Computed values

RbAuTe [P63/mmc], Ba substituting for Rb, 1 in 8 by BEEF-vdW => theoretical HOMO-LUMO gap 0.000 eV
cubic Ir3In7 [No. 229], Ni at the Ir position, site fraction 1/12 by r²SCAN+rVV10 => theoretical HOMO-LUMO gap 0.000 eV
orthorhombic selenious anhydride [No. 26], Al at the Se position (site 2 of 2), site fraction 1/8 by r²SCAN+D3(BJ) => theoretical HOMO-LUMO gap 1.981 eV
Si8Ge3Sn5 [P1], B substituting for Si (site 5 of 8), 1 in 16 by r²SCAN => theoretical HOMO-LUMO gap 0.000 eV
Ruddlesden-Popper Ba2SnO4 [I4/mmm], Ni substituting for Sn, 1 in 5 by HSE => theoretical HOMO-LUMO gap 2.547 eV
Sc4Rh5In [P4/mmm], neutral Rh vacancy (next to 6 Rh and 8 Sc), 40-atom cell by r²SCAN+D3(BJ)+SOC => theoretical HOMO-LUMO gap 0.000 eV
orthorhombic LaInPo2 [No. 38] by r²SCAN+D3(BJ)+SOC => theoretical HOMO-LUMO gap 0.187 eV
r-BN [R3m], neutral B-on-N antisite, 64-atom cell by HSE => theoretical HOMO-LUMO gap 2.504 eV
monoclinic H6AlO4I [No. 15], Ge at the Al position, site fraction 1/4 by DFT-LDA => theoretical HOMO-LUMO gap 0.504 eV
MgPb3S4 [C2/m], Sb substituting for Mg, 1 in 6 by rev-vdW-DF2 => theoretical HOMO-LUMO gap 0.000 eV
trigonal GaAl2BP4 [No. 156], neutral Ga on the P site (next to 1 B), supercell of 32 atoms by HSE => theoretical HOMO-LUMO gap 0.000 eV
hexagonal Ba2Mg2Sb2O [No. 194], neutral Sb monovacancy, supercell of 42 atoms by WC => theoretical HOMO-LUMO gap 0.000 eV
paratellurite (tellurium(IV) oxide), Ir at the Te position, dopant: Ir, 6.25% by HSE => theoretical HOMO-LUMO gap 1.467 eV, total magnetization of the cell 1 μ_B, maximum atom-resolved spin moment 0.570 μ_B
tetragonal ordered CdSn0.5Ge0.5As2 [No. 82], neutral Cd monovacancy (site 2 of 2), supercell of 32 atoms by DFT-LDA => theoretical HOMO-LUMO gap 0.000 eV
AgInSe2 [R-3m], Al substituting for Ag, 1 in 7 by HSE => theoretical HOMO-LUMO gap 0.000 eV
In4AlP2As3 [Cm], Sn substituting for In (site 2 of 4), 1 in 12 by r²SCAN => theoretical HOMO-LUMO gap 0.000 eV
Ga3B3NAs5 [P2], Se substituting for As (site 1 of 3), 1 in 10 by WC => theoretical HOMO-LUMO gap 0.000 eV
triclinic Si7Ge3Sn4 [No. 1], neutral Sn on the Ge site (next to 4 Sn), supercell of 28 atoms by HISS => theoretical HOMO-LUMO gap 0.079 eV
hexagonal La2O3 [P-3m1], Si substituting for O (6-fold site), 1 in 18 by HSE (remark: doubtful: the k-mesh, or the interpolation on it, may be too coarse) => theoretical HOMO-LUMO gap 0.680 eV
rhombohedral Cd4Zn3S4Se3 [No. 160], P at the S position (site 3 of 4), site fraction 1/12 by HSE => theoretical HOMO-LUMO gap 0.000 eV
monoclinic calcium monoaluminate [No. 11], Ti at the Ca position, site fraction 1/4 by GGA-PBEsol => theoretical HOMO-LUMO gap 1.101 eV
monoclinic CuZrBr6 [No. 5] by HISS => theoretical HOMO-LUMO gap 2.378 eV, maximum atom-resolved spin moment 0.598 μ_B
rhombohedral NaBa3RuO6 [No. 167], Cs at the Ba position, site fraction 1/12 by HSE (remark: not the ground state; doubtful: the k-mesh, or the interpolation on it, may be too coarse) => theoretical HOMO-LUMO gap 0.094 eV
Ga6PAs4Sb [Cm] by vdW-DF2 => theoretical HOMO-LUMO gap 0.104 eV